DFT results

formula & case & functional & remark & result \\
\hline
amorphous 1:3:2 indium-gallium-zinc oxide & Zn atom (with a share of the trapped electrons; neighbours O at 1.98, 2.02 and 2.10 Å; nearest metal Ga at 2.47 Å; 1.61 Å from the defect) at an O vacancy with one H 3.9 Å away (charge -1; as H on metal; the missing O was bonded to 1 Ga and 3 Zn; the metals nearest to the vacant site are Ga at 1.6 Å, Zn at 1.6 Å, Ga at 2.0 Å, Ga at 3.2 Å and Ga at 3.3 Å) & DFT-r2SCAN & not checked against measurements; a learned potential made the glass; it may ionize in a larger cell; metals trap two of the electrons, and in HSE06 such forms are almost never as stable as charge +1; without the cell's charged background, about 0.2 eV higher per unit of positive charge; with the core hole its sign may differ & initial-state Zn 1s core-level binding energy shift relative to the Zn average in the defect-free film 0.20 eV; Zn 1s BE shift (initial state only, same atom, defective minus pristine) 0.72 eV \\
MoSi$_{2}$N$_{4}$ homobilayer, layers parallel, sliding from AbBcBbA BcCaCcB into AbBcBbA CaAbAaC stacking & at -4% biaxial strain, sites lettered from the bottom, anions in capitals & rev-vdW-DF2 & not checked against measurements & E$_{DW}$ (shear wall, FK model) 1.389 eV/nm; formation energy of a tensile domain wall within the FK model 2.420 eV/nm; Frenkel–Kontorova soliton width for a tensile wall 14.89 nm \\
HfO$_{2}$(001) (monoclinic, hydroxylated, 7.6 bridging OH/nm²) & band of the antisymmetric Hf-O stretch of O bonded to three Hf (mixed with the bend of OH bonded to two Hf; the highest in wavenumber of 3 such; one mode per cell) at the reacting site after the step O-H* + O-HfCl3* → (O)2HfCl2* + HCl (earlier: HfCl4 binds at O-H and loses Cl as HCl; one surface proton had also moved), 1.1 nm² cell & r²SCAN+rVV10 & not checked against measurements; the product may have lower forms & infrared intensity per cell for polarization perpendicular to the surface 54 km/mol \\
amorphous Al$_{2}$O$_{3}$ surface at a coverage of 7.2 OH per nm² & N atom (in C16H41N4Ta; bonded to H, 2 C and Ta; donating an H bond to O) of reacted Ta(NtBu)(NEt2)3 (turned into C16H41N4Ta (with H2 from the slab, on O)), coverage 0.45 per nm² & HSE06 ΔSCF on r²SCAN+rVV10 geometries & its lab check passed, but had no case like this; one small patch, and a learned potential made the glass; the surface is metastable, as it has a lower form; other products may be lower & BE(N 1s) relative to E$_{vac}$ of the surface prior to adsorption (single-line experimental calibration) 404.32 eV \\